Calculated properties

At the GGA-PBE level, orthorhombic Lu₂AlO₄Br [Cmcm, orthorhombic] shows a heat of formation of -3.01 eV atom⁻¹.
According to r²SCAN, Li2Cu2O3 [Immm] has a calculated density of 4.16 g/cm^3 and an atomization energy per atom of 4.06 eV atom⁻¹.
At the r²SCAN level, orthorhombic ThNi₈BeSi₄ [Ima2, orthorhombic] shows a total magnetic moment per atom of 0.00 Bohr magnetons per atom.
At the r²SCAN level, Ca2(OH)4·3H2O [C2] shows a calculated density of 1.92 g/cm^3, an energy above the convex hull of competing phases of 15 meV atom⁻¹ and an atomization energy per atom of 4.04 eV atom⁻¹.
According to HSE, orthorhombic CsSrThF₇ [Imm2, orthorhombic] has a computed electronic band gap of 8.27 eV.
At the GGA-PBEsol level, ZnCr2TeSe3 [R-3m] shows a calculated density of 5.93 g/cm^3 and an electronic density of states at the Fermi level N(E_F) of 0.07 per eV per atom.
According to GGA-PBE, rhombohedral Ti₅SnS₄ [R3̄m, rhombohedral] has a bulk modulus B_0 of 124 GPa.
At the GGA-PBE level, LiFeRh2 [Fm-3m] shows a heat of formation of -0.13 eV atom⁻¹.
According to GGA-PBE, tetragonal VWO₅ [P4/nmm, tetragonal] has a heat of formation of -2.24 eV atom⁻¹.
At the G₀W₀@HSE06 level, calcite-type VBO3 [R-3c] (start: HSE06) shows a HSE06+G0W0 band gap of 3.68 eV, a minimum direct quasiparticle gap within a single spin channel (G_0W_0, HSE06 starting point) of 3.74 eV, a splitting between majority- and minority-spin conduction band edges in HSE06-based G0W0 of 1.09 eV and a valence band edge spin splitting (HSE06+G0W0) of 2.16 eV.
At the r2SCAN+U level, CoCrO(PO4) [P4122] shows a total magnetic moment per atom of 0.00 Bohr magnetons per atom.
At the GGA-PBE level, tetragonal CsCaP [P4/nmm, tetragonal] shows a calculated density of 3.20 g/cm^3, an energy above the convex hull of competing phases of -65 meV atom⁻¹ and an atomization energy per atom of 2.85 eV atom⁻¹.
According to DFT-LDA, hexagonal Mg₃Ir(CN)₃ [P6₃/m, hexagonal] has a heat of formation of -0.19 eV atom⁻¹.
At the r²SCAN level, tetragonal LaIr₂Sb₂ [P4/nmm, tetragonal] shows a largest atomic magnetic moment of 0.35 μB, a net magnetization of 0.04 T, a magnitude of the spin polarization at the Fermi level of 13 % and a min(E_non-FM) − E_FM of 0.0 meV per magnetic atom.
According to GGA-PBE, LuAu [Cmcm] has a shear modulus G of 20.2 GPa and an elastic modulus of 56 GPa.
At the HSE level, Li4MgN2 [R3m] shows a computed electronic band gap of 3.22 eV.
At the r²SCAN level, tetragonal LaNiRuSi₂ [I4̄m2, tetragonal] shows a volume of 17.1 Å3/atom.
At the r2SCAN with spin-orbit coupling level, hexagonal LiSnF₃ [P6₃mc, hexagonal] shows a r2SCAN+SOC band gap of 4.71 eV.
According to r²SCAN, zircon-type NbBO₄ has a calculated density of 5.23 g/cm^3 and an atomization energy per atom of 6.80 eV atom⁻¹. Measurements on NbBO4 (I41/amd) find a density of 5.27 g/cm³ (zircon type, X-ray density).
At the r²SCAN level, rhombohedral La₂AsTe [R3̄m, rhombohedral] (nonmagnetic calculation) shows a computed electronic band gap of 0.00 eV.
At the r²SCAN level, orthorhombic MoIr₃ [Pmmn, orthorhombic] shows a calculated density of 19.37 g/cm^3, an energy above the convex hull of competing phases of 29 meV atom⁻¹, an atomization energy per atom of 7.08 eV atom⁻¹ and an electronic density of states at the Fermi level N(E_F) of 0.62 per eV per atom.
At the r²SCAN level, Ba2ZnN2 [I4/mmm] shows a calculated density of 5.43 g/cm^3, an energy above the convex hull of competing phases of -68 meV atom⁻¹ and an atomization energy per atom of 3.64 eV atom⁻¹.
According to GGA-PBE, tetragonal BaGd₂PtO₅ [P4/mbm, tetragonal] has a largest atomic magnetic moment of 6.77 μB, a net magnetization of 0.00 T and a min(E_non-FM) − E_FM of -4 meV per magnetic atom.
According to r2SCAN+D4, cubic tetrachlorogermane [I4̄3m, cubic] has a calculated density of 2.06 g/cm^3 and an energy above the convex hull of competing phases of 27 meV atom⁻¹.